1. face-centered cubic Pb: Meep, on r2SCAN+rVV10 dense L/S contrast of the mask 95.7 %, best focus (BF) difference between two pitches on the photomask 21.2 nm
2. PdAsSe (No. 198): Meep, on r2SCAN+rVV10 dense L/S contrast of the mask 95.8 %, best focus (BF) difference between two pitches on the photomask 8.5 nm
3. Ti4O3N (Pm-3m): Meep, on r2SCAN dense L/S contrast of the mask 100 %, best focus (BF) difference between two pitches on the photomask 13.8 nm
4. TaIr₅ (No. 65): Meep, on r2SCAN+rVV10 dense L/S contrast of the mask 92.1 %, best focus (BF) difference between two pitches on the photomask 12.1 nm
5. Hf3MnCo8 (R3m): Meep, on r2SCAN dense L/S contrast of the mask 92.9 %, best focus (BF) difference between two pitches on the photomask 9.7 nm
6. Zr₄InSn₇ (No. 119): Meep, on r2SCAN dense L/S contrast of the mask 91.1 %, best focus (BF) difference between two pitches on the photomask 13.4 nm
7. PrZrIr (No. 129): Meep, on r2SCAN dense L/S contrast of the mask 92.3 %, best focus (BF) difference between two pitches on the photomask 13.1 nm
8. SmThN₂ (No. 166): Meep, on r2SCAN dense L/S contrast of the mask 99.7 %, best focus (BF) difference between two pitches on the photomask 10.9 nm
9. BaGdPd4Si4 (P4/mmm): Meep, on r2SCAN dense L/S contrast of the mask 96.3 %, best focus (BF) difference between two pitches on the photomask 6.9 nm
10. Co (Fm-3m): Meep, on r2SCAN dense L/S contrast of the mask 95.6 %, best focus (BF) difference between two pitches on the photomask 9.4 nm
11. Sr₃CaAu (No. 8): Meep, on r2SCAN dense L/S contrast of the mask 96.2 %, best focus (BF) difference between two pitches on the photomask 13.4 nm
12. MgZrNi4 (F-43m): Meep, on r2SCAN dense L/S contrast of the mask 93.9 %, best focus (BF) difference between two pitches on the photomask 16.5 nm
13. MgCdSi₂As₄ (No. 82): Meep, on r2SCAN with the gap of HSE06 dense L/S contrast of the mask 93.1 %, best focus (BF) difference between two pitches on the photomask 8.4 nm
14. YRhGa (Pnma): Meep, on r2SCAN dense L/S contrast of the mask 95.3 %, best focus (BF) difference between two pitches on the photomask 7.7 nm
15. La5AuIn2 (Pbam): Meep, on r2SCAN dense L/S contrast of the mask 93.0 %, best focus (BF) difference between two pitches on the photomask 13.5 nm
16. Mg4Ag3Sn (R-3m): Meep, on r2SCAN dense L/S contrast of the mask 95.1 %, best focus (BF) difference between two pitches on the photomask 20.0 nm
17. Sc₆CoRu₅ (No. 71): Meep, on r2SCAN dense L/S contrast of the mask 91.2 %, best focus (BF) difference between two pitches on the photomask 13.8 nm
18. TbCuSb₂ (No. 129): Meep, on r2SCAN dense L/S contrast of the mask 92.4 %, best focus (BF) difference between two pitches on the photomask 10.1 nm
19. Fe₅Co₂ (No. 166): Meep, on r2SCAN dense L/S contrast of the mask 94.1 %, best focus (BF) difference between two pitches on the photomask 15.5 nm
20. Ga₄Sb₃As (No. 121): Meep, on r2SCAN+rVV10 with the gap of HSE06 dense L/S contrast of the mask 91.6 %, best focus (BF) difference between two pitches on the photomask 12.9 nm
21. ZrPt2Cu (P4/mmm): Meep, on r2SCAN dense L/S contrast of the mask 92.7 %, best focus (BF) difference between two pitches on the photomask 10.7 nm
22. Ba₂InO (No. 63): Meep, on r2SCAN+rVV10 dense L/S contrast of the mask 97.2 %, best focus (BF) difference between two pitches on the photomask 11.0 nm
23. Sc12MgCo5 (Immm): Meep, on r2SCAN dense L/S contrast of the mask 93.8 %, best focus (BF) difference between two pitches on the photomask 11.6 nm
24. NpRu₆Al₅ (No. 65): Meep, on r2SCAN dense L/S contrast of the mask 97.1 %, best focus (BF) difference between two pitches on the photomask 5.9 nm
25. WMo3 (Ibam): Meep, on r2SCAN dense L/S contrast of the mask 90.9 %, best focus (BF) difference between two pitches on the photomask 13.0 nm
26. Y₁₂Cu₅Bi (No. 71): Meep, on r2SCAN dense L/S contrast of the mask 95.1 %, best focus (BF) difference between two pitches on the photomask 11.2 nm
27. La5Te7 (C2/m): Meep, on r2SCAN+rVV10 dense L/S contrast of the mask 94.1 %, best focus (BF) difference between two pitches on the photomask 8.2 nm
28. Sc₅WRu₆ (No. 65): Meep, on r2SCAN dense L/S contrast of the mask 90.8 %, best focus (BF) difference between two pitches on the photomask 12.9 nm
29. C15 HfW₂: Meep, on r2SCAN dense L/S contrast of the mask 95.7 %, best focus (BF) difference between two pitches on the photomask 5.6 nm
30. ZrMnIr (No. 74): Meep, on r2SCAN dense L/S contrast of the mask 92.1 %, best focus (BF) difference between two pitches on the photomask 11.2 nm
31. beta-V₃S: Meep, on r2SCAN dense L/S contrast of the mask 93.7 %, best focus (BF) difference between two pitches on the photomask 12.3 nm
32. SrPd₂Al₅ (No. 71): Meep, on r2SCAN dense L/S contrast of the mask 94.3 %, best focus (BF) difference between two pitches on the photomask 14.3 nm